Computed values

crystal; space group; theory; remark; result
Ti3O3N2; Cm; r²SCAN+SOC; -; "intrinsic Seebeck coefficient along the direction of highest electrical conductivity at 900 K -692 μV K⁻¹; undoped Seebeck coefficient along the second-best conducting direction at 900 K -225 μV K⁻¹; undoped Seebeck coefficient along the third-best conducting direction at 900 K 256 μV K⁻¹"
PtTaS₅; Cmcm, no. 63; r²SCAN+SOC; The undoped crystal's own electrons and holes change the coefficient by 10 μV/K or more up to 10²⁰ per cm³ at 300 K, up to 10²¹ at 600 K and up to 10²¹ at 900 K, and the second set's often at heavier doping and lower temperature too. Those values hang on the overlap, and on giving electrons and holes the same relaxation time. r2SCAN can close a real gap. HSE06 gives these bands no gap; "thermoelectric power of the undoped crystal at 600 K 6 μV K⁻¹; thermoelectric power of the undoped crystal at 900 K 5 μV K⁻¹"
SnCd₂O₄; Pbam, no. 55; r²SCAN+SOC; The undoped crystal's own electrons and holes change the coefficient by 10 μV/K or more up to 10¹⁸ per cm³ at 900 K, and the second set's often at heavier doping and lower temperature too. Those values hang on the gap, and on giving electrons and holes the same relaxation time. r2SCAN usually makes a gap too narrow. HSE06 gives these bands a gap of 2.05 eV; "Seebeck tensor component Saa at 600 K without doping -691 μV K⁻¹; intrinsic Sbb(600 K) -900 μV K⁻¹; Seebeck tensor component Scc at 600 K without doping -788 μV K⁻¹"
AgP₃S₆; P2/c, no. 13; r²SCAN+SOC; -; thermoelectric power of the undoped crystal at 900 K -129 μV K⁻¹
Ge3As2Te6; R-3m; r²SCAN+SOC; The undoped crystal's own electrons and holes change the coefficient by 10 μV/K or more up to 10¹⁸ per cm³ at 300 K, up to 10¹⁹ at 600 K and up to 10²⁰ at 900 K, and the second set's often at heavier doping and lower temperature too. Those values hang on the gap, and on giving electrons and holes the same relaxation time. r2SCAN usually makes a gap too narrow; "Seebeck tensor component Saa at room temperature without doping 43 μV K⁻¹; Seebeck tensor component Saa at 600 K without doping 39 μV K⁻¹; Seebeck tensor component Saa at 900 K without doping 4 μV K⁻¹; Seebeck tensor component Scc at room temperature without doping 253 μV K⁻¹; Seebeck tensor component Scc at 600 K without doping 225 μV K⁻¹; Seebeck tensor component Scc at 900 K without doping 98 μV K⁻¹"
monoclinic NiP₂; -; HSE06+SOC; -; "intrinsic Seebeck coefficient along the direction of highest electrical conductivity at 600 K -731 μV K⁻¹; intrinsic Seebeck coefficient along the direction of highest electrical conductivity at 900 K -499 μV K⁻¹; undoped Seebeck coefficient along the second-best conducting direction at 600 K 514 μV K⁻¹; undoped Seebeck coefficient along the second-best conducting direction at 900 K 338 μV K⁻¹; undoped Seebeck coefficient along the third-best conducting direction at 600 K -87 μV K⁻¹; undoped Seebeck coefficient along the third-best conducting direction at 900 K -111 μV K⁻¹"
SrCa2SbN; P4/mmm; HSE06+SOC; -; Seebeck tensor component Saa at 600 K without doping 6 μV K⁻¹
BaMg2Pb2; P4/nmm; HSE06+SOC; -; Seebeck tensor component Saa at room temperature without doping -19 μV K⁻¹